Within r²SCAN, rhombohedral ZrH2Se (R3m, #160) is found to have a volume of 12.4 Å³/atom.

Within r²SCAN, orthorhombic Sc5Ir2Au2 (Cmce, #64) is found to have an electrons per atom (filled shells, Sc 3d) of 1.8, a band centre from the Fermi level (filled shells, Sc 3d) of -2.35 eV, an electrons per atom (filled shells, Ir 5d) of 8.2, a band centre from the Fermi level (filled shells, Ir 5d) of -2.99 eV, an electrons per atom (filled shells, Au 5d) of 9.6 and a band centre from the Fermi level (filled shells, Au 5d) of -5.14 eV.

Within r2SCAN+rVV10, Tl5AsTe (P21/m) is found to have a states at the Fermi level of 0.17 per eV per atom.

orthorhombic BaAlAs2 (Immm, #71) was studied in r2SCAN+rVV10, where its unscreened plasma energy of free electrons equals 3.33 eV, its least unscreened plasma energy over polarisations equals 1.09 eV, its lowest plasmon equals 12.68 eV, its sunlight absorbed by an opaque piece equals 62 %, its daylight through a 10 nm film equals 58 % and its width of hyperbolic range equals 1.42 eV.

Within r²SCAN, Y3Sc5 (Pmm2) is found to have a volume of 28.1 Å³/atom.

tetragonal Pd5SnTe (P4/mmm, #123) was studied in r²SCAN, where its unscreened plasma energy of free electrons equals 4.94 eV, its plasmonic quality −ε1/ε2 at 633 nm equals 0.59, its sunlight absorbed by an opaque piece equals 38 %, its daylight through a 10 nm film equals 33 %, its width of hyperbolic range equals 0.00 eV and its mean interband ε2 from 800 to 2500 nm equals 33.

tetragonal LaNi10Si2 (P4/nmm, #129) was studied in r²SCAN, where its electrons per atom (filled shells, La 5d) equals 2.6, its band centre from the Fermi level (filled shells, La 5d) equals -3.07 eV, its electrons per atom (filled shells, La 4f) equals 0.3, its band centre from the Fermi level (filled shells, La 4f) equals -1.99 eV, its electrons per atom (filled shells, Ni 3d) equals 8.9 and its band centre from the Fermi level (filled shells, Ni 3d) equals -2.01 eV.

rhombohedral BaZr4Te8 (R-3m, #166) was studied in r2SCAN+rVV10, where its bulk modulus equals 28 GPa.

Within r²SCAN, tetragonal Ni2PtIn (I4/mmm, #139) is found to have a mean Bader basin volume (Ni) of 11.5 Å³, a mean Bader basin volume (Pt) of 18.6 Å³ and a mean Bader basin volume (In) of 14.0 Å³.

Within r²SCAN, tetragonal RhPdZn2 (P4/mmm, #123) is found to have an interband ε2 (0.5 eV) of 15, an interband ε2 (0.75 eV) of 18, an interband ε2 (1 eV) of 19, an interband ε2 (1.25 eV) of 21, an interband ε2 (1.5 eV) of 24 and an interband ε2 (2 eV) of 18.

Within r²SCAN, Ca3La2Si4 (Pnma) is found to have a mean Bader basin volume (Ca) of 14.8 Å³, a mean Bader basin volume (La) of 25.6 Å³ and a mean Bader basin volume (Si) of 35.1 Å³.

Within r2SCAN+rVV10, rhombohedral InSnBr3 (R-3, #148) is found to have an electrons per atom (filled shells, Br 4p) of 5.3 and a band centre from the valence band top (filled shells, Br 4p) of -2.52 eV.